Calculated properties

Formula	Symmetry	Functional	Result
Fr2GeCl4	I4/mmm, No. 139	r²SCAN+rVV10	electron eff. mass (ab plane) 0.23 m_0; electron effective mass along c 9.5 m_0
NiRhPdGa	F-43m, No. 216	DFT (r2SCAN)	volume per atom 13.2 Å³/atom
MnTiV4O12	C2, No. 5	hybrid DFT (HSE06)	largest absolute integrated magnetization in any Mn atomic sphere 4.18 Bohr magnetons; largest absolute integrated magnetization in any V atomic sphere 0.72 Bohr magnetons
Zr4Cu3	I4/mmm	DFT (r2SCAN)	interband contribution to ε_2 at 3 eV 15; interband contribution to ε_2 at 5 eV 8.6